Computed values

α-cristobalite SiO2(101) with 4.9 single silanols per nm², reaction O-SiH(NMe2)2* + N2O → O-Si(NMe2)2(OH)* + N2 (oxidant's insertion; following O-H* + SiH(NMe2)3 → O-SiH(NMe2)2* + HNMe2; the grafted Si is bonded to one O of the surface), 1.63 nm² cell by ωB97M-V//r²SCAN+rVV10 (remark: not checked against measurements) -> adsorption energy prior to reaction, negative for binding -0.36 eV, ΔE$_{rxn}$ from the separated reactants to the separated products -4.63 eV, reaction energy for the lowest-energy site found, between separated reactants and separated products -4.81 eV, E$_{rxn}$ with the gaseous product still adsorbed, relative to the separated reactants -4.79 eV, desorption energy of the volatile product 0.17 eV
otherwise H-terminated Si(001)-(2×1) with nonrebonded SB steps, reaction BH3(g) → BH2* + H* (dissociative adsorption) at two neighbouring atoms of a step's edge (bare Si and bare Si), 4.73 nm² supercell by r²SCAN+rVV10 (remark: not checked against measurements) -> adsorption energy prior to reaction, negative for binding -1.08 eV, reaction energy relative to the separated reactants -2.06 eV
bare Ru(0001), reaction N2H4 → NH2* + NH2* (dissociative adsorption), 1.01 nm² cell by r²SCAN+rVV10 (remark: not checked against measurements) -> adsorption energy prior to reaction, negative for binding -1.89 eV, reaction energy relative to the separated reactants -3.60 eV
fluorinated β-Ga2O3(010), with 11.6 F per nm², ligand transfer F* + AlCl3 → Cl* + AlFCl2, which hands Cl to a top Ga atom (originally bonded to 3 F and 2 O), 1.37 nm² cell by ωB97M-V//r²SCAN+rVV10 (remark: not checked against measurements; the surface is metastable, as it has a lower form) -> pre-reaction adsorption energy, negative for a bound state -2.47 eV, ΔE$_{rxn}$ (separated reactants → separated products) -0.61 eV, energy change from the separated reactants to the products as adsorbed, desorption not included -2.58 eV, energy to desorb the gaseous product 1.97 eV
otherwise H-covered GaN(0001), reaction InCH3(g) + NH2* → NH(InH(CH3))* (insertion in a surface bond) at a surface Ga atom, H on three top atoms in four, a neighbouring Ga bears H, 1.05 nm² cell by RPBE//r²SCAN+rVV10 (remark: not checked against measurements; the surface rearranged as it relaxed) -> adsorption energy prior to reaction, negative for binding -1.74 eV, reaction energy relative to the separated reactants -0.52 eV
fluorinated α-Al2O3(0001), with 15.3 F per nm², ligand transfer F* + TiCl4 → Cl* + TiFCl3, which hands Cl to a top Al atom (originally bonded to 3 O and 3 F), 1.37 nm² cell by ωB97M-V//r²SCAN+rVV10 (remark: not checked against measurements) -> pre-reaction adsorption energy, negative for a bound state -0.37 eV, energy of reaction from isolated reactants to desorbed products, with the surface in its most stable structure found 0.83 eV
amorphous HfO$_{2}$ with 6.7 F/nm², ligand transfer F* + NbCl5 → Cl* + NbFCl4, which hands Cl to a top Hf atom (originally bonded to 5 F and 1 O), 1.19 nm² supercell by RPBE//r²SCAN+rVV10 (remark: not checked against measurements; one patch of a glass that a learned potential made; the surface is metastable, as it has a lower form) -> pre-reaction adsorption energy, negative for a bound state 0.72 eV, energy change from the separated reactants to the products as adsorbed, desorption not included 0.86 eV
otherwise Cl-covered Si(001)-2×1, reaction C2H4(g) → C2H4* (addition to dangling bonds; one C atom bonds to each site) at the two atoms of one dimer (bare Ge and bare Ge), 2.36 nm² cell by HSE06-D3(BJ)//r²SCAN+rVV10 (remark: not checked against measurements) -> adsorption energy prior to reaction, negative for binding -1.02 eV, reaction energy relative to the separated reactants -1.81 eV
Br-covered Ge(001)-2×1, reaction H(g) + Br* → HBr(g) (abstraction by a radical) at a surface Ge atom, 2.56 nm² cell by HSE06-D3(BJ)//r²SCAN+rVV10 with a CCSD(T) cluster correction (remark: not checked against measurements) -> adsorption energy prior to reaction, negative for binding -0.03 eV, ΔE$_{rxn}$ from the separated reactants to the separated products -0.70 eV, E$_{rxn}$ with the gaseous product still adsorbed, relative to the separated reactants -1.02 eV, desorption energy of the volatile product 0.32 eV
clean (111) surface of copper, etch step CCl4(g) → CCl3 (on 3 Cu) + Cl (on 3 Cu), where the CCl3 is held only through its Cl, with no bond from its C to the surface (CCl4 breaking its C-Cl bond), 0.88 nm² supercell by RPBE//r²SCAN+rVV10 (remark: not checked against measurements) -> pre-reaction adsorption energy, negative for a bound state 0.60 eV
β-Si3N4(0001) with 6.0 NH2 and 6.0 NH per nm², reaction N-H* + AlMe2Cl → N-AlMeCl* + CH4 (first ligand exchange), 1.50 nm² cell by r²SCAN+rVV10 (remark: not checked against measurements) -> adsorption energy prior to reaction, negative for binding -1.78 eV, ΔE$_{rxn}$ from the separated reactants to the separated products -1.37 eV, reaction energy for the lowest-energy site found, between separated reactants and separated products -2.21 eV, E$_{rxn}$ with the gaseous product still adsorbed, relative to the separated reactants -1.54 eV, desorption energy of the volatile product 0.17 eV